First-principles data

With rev-vdW-DF2, we obtain for the neutral H interstitial in orthorhombic Ag₃Au₈In₂ in Cmmm (26-atom cell, from the pure elements) (remark: doubtful: it includes the strain energy of another functional's geometry) a defect formation energy of 0.6 eV.

With MACE-MPA-0 (machine-learned potential), we obtain for a neutral In vacancy (4-fold site) in LaPdAg2In4 in R-3m (32-atom cell, from the pure elements) a defect formation energy of 0.7 eV.

With r2SCAN+rVV10, we obtain for a neutral Mg interstitial in hexagonal In₃Mg₂Ni₃ in P6₃/mcm (32-atom cell, from the pure elements) a defect formation energy of 0.0 eV.

Calculations on the neutral O interstitial in L10 CoNi (32-atom cell, Co-rich) with GGA-PBEsol (remark: doubtful) yield a defect formation energy of 0.1 eV.

With AM05, we obtain for a neutral Zn-site vacancy (site 1 of 3) in tetragonal AlGe₃Sr₂Zn₄ in P4̄m2 (30-atom cell, from the pure elements) (remark: doubtful: it includes the strain energy of another functional's geometry) a defect formation energy of 1.0 eV.

Calculations on a neutral F interstitial in ScAl2N3 in Cm (36-atom cell, from the pure elements) with DFT-LDA (remark: doubtful: it includes the strain energy of another functional's geometry) yield a defect formation energy of -1.1 eV.

With r2SCAN+rVV10, we obtain for a neutral Se-site vacancy (site 4 of 7) in monoclinic MoSSe₇W₃ in Pm (24-atom cell, from the pure elements) a defect formation energy of 3.4 eV.

Calculations on a neutral Ta-site vacancy (next to 8 Mo) in orthorhombic IrMo₃Ta₄ in Pmmm (32-atom cell, from the pure elements) with SG4 (remark: doubtful: it includes the strain energy of another functional's geometry) yield a defect formation energy of 5.5 eV.

With N12, we obtain for a neutral F-site vacancy (site 4 of 6) in triclinic CsF₆GaSn in P1 (27-atom cell, from the pure elements) (remark: doubtful: it includes the strain energy of another functional's geometry) a defect formation energy of 5.5 eV.

With GGA-PBEsol, we obtain for a neutral Al-on-Zn antisite in tetragonal AlBa₄Zn in P4/mmm (24-atom cell, from the pure elements) a defect formation energy of 0.0 eV.

Calculations on a neutral Ge-site vacancy (site 1 of 2) in trigonal GeY₂ in P31m (27-atom cell, Y-rich) with r²SCAN yield a defect formation energy of 1.4 eV.

Calculations on a neutral Ga-site vacancy (12-fold site) in trigonal Ga₅IrZr₃ in P31m (27-atom cell, from the pure elements) with PET-OMAD-S (machine-learned potential) yield a defect formation energy of 1.9 eV.

Calculations on a neutral N interstitial in Au2Ag7InSn2 in P3m1 (48-atom cell, from the pure elements) with GGA-PBEsol yield a defect formation energy of 2.0 eV.

With DFT-LDA, we obtain for a neutral Al vacancy (site 5 of 5) in Al5As2Sb3 in R3m (40-atom cell, from the pure elements) (remark: doubtful: it includes the strain energy of another functional's geometry) a defect formation energy of 2.9 eV.

Calculations on a neutral Ru vacancy in RuRhCo in I4mm (27-atom cell, from the pure elements) with r2SCAN+rVV10 (remark: doubtful: it includes the strain energy of another functional's geometry) yield a defect formation energy of 1.8 eV.

Calculations on a neutral O vacancy in CaWO4 in C2/c (24-atom cell, from the pure elements) with r²SCAN yield a defect formation energy of 5.7 eV.